DFT results

At the HSE06 level, Cu substituting for Ir in LaIrSiP (P4/nmm) (1 in 8) shows an electronic DOS in a window of about ±0.4 eV centered on the Fermi energy of 0.291 states/eV per atom.
At the HSE06 level, Zn_Au (6-fold site) in Au7CuIn2Sb2 (Fmmm, #69) (1 of 14 replaced) (remark: doubtful) shows an electronic DOS in a window of about ±0.4 eV centered on the Fermi energy of 0.330 states/eV per atom.
At the r2SCAN level, Mg_Ti in TiNbGe (P4/nmm, #129) (1 of 8 replaced) shows an electronic DOS in a window of about ±0.4 eV centered on the Fermi energy of 0.669 states/eV per atom.
At the r2SCAN level, Ag_Cu in Co7Cu (Fm-3m, #225) (1 of 4 replaced) shows an electronic DOS in a window of about ±0.4 eV centered on the Fermi energy of 0.898 states/eV per atom, a spin polarisation of the electronic states near the Fermi level of -71.01 %, a cell spin magnetic moment of 51.57 μ_B and a max. atomic spin moment ms of 1.948 μ_B.
At the HSE06 level, S_O in rutile tungsten dioxide (x_S = 25%) shows an electronic DOS in a window of about ±0.4 eV centered on the Fermi energy of 0.220 states/eV per atom.
At the r2SCAN level, H_i⁰ in CoPd7 (Fm-3m, #225) (32-atom supercell) (remark: doubtful) shows an electronic DOS in a window of about ±0.4 eV centered on the Fermi energy of 0.927 states/eV per atom, a spin polarisation of the electronic states near the Fermi level of -41.94 % and a cell spin magnetic moment of 19.32 μ_B.
At the PBEsol level, Zn_Pd⁰ (next to 4 Pd, 4 Ti and 6 Zn) in TiPd2Zn3 (P4mm, #99) (24-atom supercell) shows an electronic DOS in a window of about ±0.4 eV centered on the Fermi energy of 0.564 states/eV per atom, a spin polarisation of the electronic states near the Fermi level of 2.10 %, a cell spin magnetic moment of 1.573 μ_B and a max. atomic spin moment ms of 0.303 μ_B.
At the HSE06 level, a neutral H interstitial in Cu7BiO12 (Im-3) (40-atom cell) shows an electronic DOS in a window of about ±0.4 eV centered on the Fermi energy of 0.237 states/eV per atom.
According to r2SCAN+SOC, Ta12Ag2Ir13 (C2) (far pair) has an electronic DOS in a window of about ±0.4 eV centered on the Fermi energy of 0.553 states/eV per atom.
At the r2SCAN level, Mn3Fe9Co2Ni (Cm, #8) shows an electronic DOS in a window of about ±0.4 eV centered on the Fermi energy of 0.752 states/eV per atom, a spin polarisation of the electronic states near the Fermi level of -57.25 % and a max. atomic spin moment ms of 3.470 μ_B.
According to vdW-DF-C09, Va_Pb⁰ in Sc2Pd2Pb (P4/mbm, #127) (30-atom supercell) has an electronic DOS in a window of about ±0.4 eV centered on the Fermi energy of 0.614 states/eV per atom.
At the r2SCAN level, Co_Ni⁰ (site 2 of 3) in CoPdNi6 (Cmmm, #65) (32-atom supercell) shows an electronic DOS in a window of about ±0.4 eV centered on the Fermi energy of 1.029 states/eV per atom, a spin polarisation of the electronic states near the Fermi level of -73.18 %, a cell spin magnetic moment of 27.29 μ_B and a max. atomic spin moment ms of 1.993 μ_B.
According to LDA, Mo_Ni in fluorite-type nickel disilicide (1 of 16 replaced) (remark: doubtful) has an electronic DOS in a window of about ±0.4 eV centered on the Fermi energy of 0.315 states/eV per atom.
According to PBEsol, a neutral Ca vacancy in CaYPt2 (P4/mmm) (32-atom cell) has an electronic DOS in a window of about ±0.4 eV centered on the Fermi energy of 0.390 states/eV per atom.
According to PBEsol, Pb_Ga in Zr2InGa2 (P4/mbm, #127) (1 of 12 replaced) has an electronic DOS in a window of about ±0.4 eV centered on the Fermi energy of 0.525 states/eV per atom.
According to r2SCAN+D3(BJ)-ATM, Al substituting for Sn in AuSn2 (C2/c) (1 in 16) has an electronic DOS in a window of about ±0.4 eV centered on the Fermi energy of 0.399 states/eV per atom.